Simulation summary

- BeZn3O4 [Cm]: MACE-MPA-0 (machine-learned potential) V/N 10.9 Å³/atom
- intermetallic PtAgCu₄ [Pm], (001)-plane biaxial strain: -0.5%: MACE-MPA-0 (machine-learned potential) V/N 13.6 Å³/atom